[r2SCAN meta-GGA] NaSi6 [Cmcm, No. 63]: permittivity at 633 nm (ε1) = 9.6, permittivity at 633 nm (ε2) = 4.1
[r2SCAN meta-GGA] Ga4PtY [Cmcm, No. 63]: interband ε2 (3 eV) = 17, interband ε2 (5 eV) = 7.0
[r2SCAN meta-GGA] SrCaPdAg [Amm2]: states at the Fermi level per eV per atom of its element (Sr 4d) = 0.49, states at the Fermi level per eV per atom of its element (Ca 3d) = 0.31, states at the Fermi level per eV per atom of its element (Pd 4d) = 0.099, states at the Fermi level per eV per atom of its element (Ag 4d) = 0.021
[r2SCAN+U+rVV10] GeO3Ti [R-3, No. 148]: electrons per atom (filled shells, Ti 3d) = 1.9, band centre from the valence band top (filled shells, Ti 3d) = -5.00 eV, electrons per atom (filled shells, Ge 4s) = 1.5, band centre from the valence band top (filled shells, Ge 4s) = -5.28 eV, electrons per atom (filled shells, Ge 4p) = 1.2, band centre from the valence band top (filled shells, Ge 4p) = -3.97 eV